Computed values

An O atom (bonded to 1 In, 1 Ga and 1 Zn; 3.51 Å from the defect) at an O vacancy holding one H (charge -1; as H on metal; the missing O was bonded to 3 In; nearest metals In at 1.9 Å, In at 2.0 Å, In at 2.2 Å, Zn at 3.0 Å and In at 3.1 Å) in amorphous InGaZnO4 was studied in HSE06 on r²SCAN geometries (remark: such values missed their lab check; a learned potential made the glass; it may ionize in a larger cell; metals trap two of the electrons, and in HSE06 such forms are almost never as stable as charge +1), where its quadrupole coupling C_Q of ¹⁷O equals 4.73 MHz.
Within r²SCAN, an O atom (bonded to 4 In at 2.16 to 2.25 Å) in In2O3 in the amorphous phase (non-defective cell, melt-quench realization 3) (remark: such values missed their lab check; a learned potential made the glass) is found to have a quadrupole coupling C_Q of ¹⁷O of -2.54 MHz and a field-gradient asymmetry η of 0.60.